## As3Sb [Pm], at 0.5 GPa
GGA-PBEsol results
lattice parameter a: 4.133 Å
b-axis length: 3.913 Å
lattice constant c: 5.716 Å
ρ: 6.243 g/cm³
average distance from each atom to its closest neighbor: 2.575 Å
shortest As–X distance (X in the first shell): 2.515 Å

## Li1 S2 Sc1 [R3̄m, no. 166], (0001) biaxial strain, ε = -3%
r²SCAN results
atomic volume: 17 A^3/atom

## ordered Ge₀.₂Si₀.₈C [P3m1, no. 156], using the SnSi₄C₅ cell parameters
PBE0@PBE results
calculated band gap: 3.1 eV

## ZrNbRe2 [C2/m]
r²SCAN results
ρ: 13.77 g/cm³
average distance from each atom to its closest neighbor: 2.767 Å
lattice parameter a: 5.622 Å
b-axis length: 8.998 Å
lattice constant c: 2.828 Å
lattice parameter β (conventional cell): 110.3 degrees

## W2Mo2Se7Te [Cm], -0.75% biaxial strain in the (100) plane
GFN1-xTB (tight binding) results
remark: doubtful: it relaxed to a cell whose proportions differ from the given one's by over 8%
strain energy per atom: 1.157 meV per atom
mean in-plane stress σ_∥ (positive = tensile): -1.288 GPa

## Al6 Hf1 O12 Sr1 [C2, no. 5], (001) biaxial strain, ε = -1.5%
GGA-PBE results
average electron effective mass: 0.62 m0

## TlInTe5 [C2]
r²SCAN+D3(BJ) results
remark: doubtful: it includes the strain energy of another functional's geometry
enthalpy of formation: -0.2 eV atom⁻¹

## B1 N2 Sb1 [P6̄m2, no. 187]
optB86b-vdW results
density of electronic states g(E) within roughly 0.2 eV on either side of the Fermi level: 0.479 states/eV per atom
average band velocity magnitude at E_F: 4.478 10⁵ m/s

## Ba2 O6 Sn1 Ti1 [P4mm, no. 99]
r²SCAN results
remark: doubtful: it includes the strain energy of another functional's geometry
enthalpy of formation: -3.0 eV atom⁻¹

## Pt1 Se6 Sn1 Zr1 [R3, no. 146], (0001) biaxial strain, ε = -1.6%
HSE06@PBE results
calculated direct band gap: 1.848 eV

## ordered Mg₀.₄Cd₀.₄Hg₀.₂S [R3m, no. 160], -0.75% [0001] uniaxial strain
GGA-PBEsol results
calculated direct band gap: 0.841 eV

## Ni3Sn3Sb [Cm], +0.5% biaxial strain in the (100) plane
GGA-PBE results
density of electronic states g(E) within roughly 0.2 eV on either side of the Fermi level: 0.459 states/eV per atom
strain energy per atom: 0.416 meV per atom
mean in-plane stress σ_∥ (positive = tensile): 0.763 GPa

## Ag1 F4 Li1 [P2₁/c, no. 14]
GGA-PBEsol results
remark: doubtful
average electron effective mass: 3.40 m0

## ordered Ta₀.₂₅Nb₀.₇₅N [Cmmm, no. 65]
RPBE results
density of electronic states g(E) within roughly 0.2 eV on either side of the Fermi level: 0.463 states/eV per atom

## AlBP2 [P-3m1]
r²SCAN+D4 results
calculated band gap: 0.0 eV

## Ba3Ti2ZrO9 [Cmmm]
r²SCAN+rVV10 results
remark: doubtful
directional harmonic mean hole mass ⟨1/m_h*⟩⁻¹: 1.399 m0